Ge2SiSn3 in I-4m2, No. 119 | GGA-PBEsol | elastic constant C44: 39.75 GPa | Poisson's ratio (Hill average): 0.257 | Vickers hardness (empirical estimate): 4.812 GPa | longitudinal speed of sound in a polycrystal: 4.319 km/s | transverse speed of sound in a polycrystal: 2.469 km/s | elastic Debye temperature: 268.9 K
CoRh2S4 in Fd-3m, No. 227 | SevenNet-0 (machine-learned potential) | volume: 16 Å³/atom
Ni2YZn3 in P6/mmm, No. 191 | DFT-LDA | density of states within about 0.4 eV of the Fermi level: 0.599 states/eV per atom
AlNbRh2, thin (110)-oriented layer, about 8 Å thick, with Ga for the outermost Al | optB88-vdW | density of states within about 0.2 eV of the Fermi level: 0.870 states/eV per atom